DFT results

Compound  Space group  System  Method  Remark  Result
regular Si-O bond near the interface of nitrided SiO2 on 4H-SiC(11-20)  -  0.7 Å into the amorphous SiO2 from interface 1, total charge 0, reaction: Si-O + H2 → Si-H + H-O  HSE06 + transition-state theory with a kT/h prefactor  one path at one site in one model; not checked against measurements  log10 of the zero-point-energy-corrected forward reaction frequency in Hz (s⁻¹) at 125 °C -17.9; log10 of the zero-point-energy-corrected forward reaction frequency in Hz (s⁻¹) at 400 °C -5.1; log10 of the reverse-reaction rate per second with zero-point vibrational energy correction, 125 °C 7.1; log10 of the reverse-reaction rate per second with zero-point vibrational energy correction, 400 °C 9.7
the aqueous cleavage of the Si-O bond of SiH-O at a corner of the cage Si4O6, whose other corners bear H (a cluster model of hydrogen silsesquioxane) by HF with H3O⁺  -  3 further explicit waters, etchant at 1 mol/L, its parts already together, associative path  ωB97M-V/SMD//B3LYP-D4  this method missed its lab check  overall free-energy barrier ΔG‡ (25 °C, largest climb from the reactants or any earlier minimum) 45.3 kJ/mol; log10 of the per-bond transition state theory rate in s⁻¹ at 25 °C with 1 M preformed etchant complex 4.9
amorphous In-Ga-Zn oxide (In:Ga:Zn = 2:1:1)  -  O atom (bonded to 2 In and 1 Ga at 1.94 to 2.22 Å), defect-free, quenched sample 6  r²SCAN with semicore states  such values missed their lab check; a learned potential made the glass  electric quadrupole coupling constant C_Q of the O-17 nucleus 2.90 MHz
a-InGaZnO4 at a low density of 5.53 g/cm³  -  O atom (bonded to 3 In and 1 Zn; 3.37 Å from the defect) at an O vacancy (charge +2; the missing O was bonded to 1 In, 1 Ga and 1 Zn; nearest metals Zn at 2.4 Å, In at 2.5 Å, Ga at 2.7 Å, Zn at 3.0 Å and In at 3.2 Å)  r2SCAN meta-GGA  not checked against measurements; a learned potential made the glass; without the cell's charged background, about 0.2 eV higher per unit of positive charge; with the core hole its sign may differ  initial-state ΔBE(O 1s) vs. the O mean in the defect-free film -0.52 eV; initial-state O 1s core-level binding energy shift relative to the same atom in the defect-free structure -0.25 eV
MnP-type PdSi  Pnma  r2SCAN structure, axes b < a < c  r²SCAN + SOC + Boltzmann transport with a constant mean free path  the same calculation in r2SCAN missed its lab check  ordinary low-field Hall coefficient RH for B ∥ a at 295 K (negative for electrons) 0.707 ×10⁻¹⁰ m³/C; low-field ordinary Hall constant at 295 K for a field applied along the b direction (positive if hole-like) -3.72 ×10⁻¹⁰ m³/C; low-field ordinary Hall coeff. (295 K, B ∥ c, n-type negative) 0.177 ×10⁻¹⁰ m³/C; direction-averaged ordinary low-field Hall coefficient RH at 295 K (negative for electrons) -0.946 ×10⁻¹⁰ m³/C
reaction Ta(HN(CH3)2)(N(CH3)2)2(NH2)* → Ta(N(CH3)2)2(NH2)* + HN(CH3)2* on N-terminated ε-TaN(10-11)  -  -  rev-vdW-DF2  this method missed its lab check  forward barrier Ea,fwd, referenced to the adsorbed reactant 0.45 eV
monoclinic ZrO2  P21/c  interstitial C, charge +2, atom: O with 1 C at 1.31 Å and 3 Zr at 2.27 to 2.50 Å, 1.3 Å from the defect  PBEsol ΔSCF on r²SCAN geometries  such values missed their lab check  O 1s binding energy shift with respect to the corresponding site in the pristine bulk 3.32 eV; O 1s BE shift referenced to the mean over O sites in the pristine host 3.10 eV
Ir(111) with adsorbed IrF2  -  -  rev-vdW-DF2  this method missed its lab check  formation energy, ΔE_form, using solid Ir, HF gas and H2 gas as references 1.28 eV
gaseous tBuOH  -  name: tert-butanol  B2GP-PLYP-D3(BJ)//ωB97X-D3(BJ)  -  VIE 10.33 eV; adiabatic IE 9.62 eV
HfO2 (polar orthorhombic Pca2₁) doped with Bi on 12.5% of the cation sublattice and charge-balanced by vacancies on 3.12% of O sites  -  no applied stress, random alloy modelled by one Hf28Bi4O62 SQS, single-domain, axis convention: 1 the longest axis, 3 parallel to P on the fluorite-referenced branch  r2SCAN meta-GGA  not checked against measurements  C44 83 GPa; C55 56 GPa; C66 100 GPa
SiI2N(CH3)2(a) → N(CH3)2(a) + SiI2(a) at the Si-terminated Mo3Si(110) surface  -  -  RPBE//rev-vdW-DF2  -  forward barrier Ea,fwd, referenced to the adsorbed reactant 0.86 eV
the gas-phase reaction TaCl4(OSiH3) → TaCl3(OSiH3) + Cl  -  -  ωB97M(2)//PBE0-D3(BJ)  -  bond dissociation enthalpy (BDE) at 298 K 375.9 kJ/mol